Simulation summary

Task: estimate the r2SCAN + T-matrix and Boltzmann transport result for Zn replacing Si (ZnSi) in 4H-SiC (4H polytype, Si(h) site, q = -2, no phonon-carrier scattering, directionally averaged) (remark: this method missed its lab check on dopants that give free carriers; the defect's scattering is probably a little low).
Answer: lattice thermal conductivity at 300 K (1e17 defects/cm³) 427 W/(m K), lattice thermal conductivity at 300 K (1e18 defects/cm³) 412 W/(m K), lattice thermal conductivity at 300 K (1e19 defects/cm³) 342 W/(m K), lattice thermal conductivity at 300 K (1e20 defects/cm³) 203 W/(m K) and lattice thermal conductivity at 300 K (1e21 defects/cm³) 92.2 W/(m K)

Task: estimate the HSE06 (partly with r2SCAN force constants) + T-matrix and Boltzmann transport result for Ge replacing Ga (GeGa) in rhombohedral ZnInGaO₄ in R3m, no. 160 (ordered cell, q = +1, no phonon-electron scattering, n_def = 1e20 cm⁻³, isotropic average) (remark: the same calculation in r2SCAN missed its lab check on dopants that give free carriers; the defect's scattering is probably a little low; the real, disordered material conducts heat much less well).
Answer: lattice thermal conductivity at 300 K (with only the defect's force-constant change) 24.9 W/(m K)

Q: What does HSE06 (partly with r2SCAN force constants) + T-matrix and Boltzmann transport give for Be replacing Si (BeSi) in β-Si₃N₄ (net charge -2 per defect, number density 1 x 10^20/cm^3, scattering by free charge carriers excluded) (remark: the same calculation in r2SCAN missed its lab check on dopants that give free carriers; the defect's scattering is probably a little low; the change in the bonds probably reaches beyond the atoms calculated; this method makes the pure crystal's conductivity far too high)?
A: The lattice thermal conductivity at 300 K (perpendicular to c) is 117 W/(m K) and the lattice thermal conductivity at 300 K (along c) is 246 W/(m K).

Q: What does PBEsol (partly with r2SCAN force constants) + T-matrix and Boltzmann transport give for As on P's site in zinc-blende BP in F-43m (neutral, 1e20 defects/cm³) (remark: the same calculation in r2SCAN missed its lab check)?
A: The lattice thermal conductivity at 300 K (with only the defect's mass change) is 208 W/(m K) and the lattice thermal conductivity at 300 K (with only the defect's force-constant change) is 478 W/(m K).

Q: What does HSE06 (partly with r2SCAN force constants) + T-matrix and Boltzmann transport give for Sn replacing Al (SnAl) in wurtzite AlN in P6₃mc, no. 186 (defect charge +1, conc. 1E20 cm-3, w/o free-carrier scattering, directional avg.) (remark: the same calculation in r2SCAN missed its lab check on dopants that give free carriers)?
A: The lattice thermal conductivity at 300 K (with only the defect's mass change) is 141 W/(m K).

Task: estimate the r2SCAN + T-matrix and Boltzmann transport result for P on B's site in cubic BAs in F-43m (neutral) (remark: this method missed its lab check; rough, as its electronic state depends on the k-points).
Answer: lattice thermal conductivity at 300 K (1e17 defects/cm³) 1420 W/(m K), lattice thermal conductivity at 300 K (1e18 defects/cm³) 1150 W/(m K), lattice thermal conductivity at 300 K (1e19 defects/cm³) 454 W/(m K) and lattice thermal conductivity at 300 K (1e20 defects/cm³) 96.9 W/(m K)

Task: estimate the r2SCAN + T-matrix and Boltzmann transport result for W replacing Al (WAl) in alpha-Al₂O₃ (neutral defect with 3 unpaired electrons, concentration 1 × 10²⁰ cm⁻³) (remark: this method missed its lab check; leaves out scattering by the defect's spin or reorientation; may not be converged in the phonon mesh).
Answer: lattice thermal conductivity at 300 K (perpendicular to c) 25.5 W/(m K) and lattice thermal conductivity at 300 K (along c) 26.3 W/(m K)

Q: What does PBEsol (partly with r2SCAN force constants) + T-matrix and Boltzmann transport give for Sb on Ge's site in rutile GeO2 in P42/mnm (charge +1, no free-carrier scattering, 1e20 defects/cm³, averaged over directions) (remark: the same calculation in r2SCAN missed its lab check on dopants that give free carriers)?
A: The lattice thermal conductivity at 300 K (with only the defect's mass change) is 41.1 W/(m K).